Simulation summary

- Cs3ReO4 (space group I-42m): HSE06 calculated bandgap energy 3.0 eV
- S2As2O9 (space group P21/c), at 1.5 GPa: LMBJ calculated bandgap energy 5.9 eV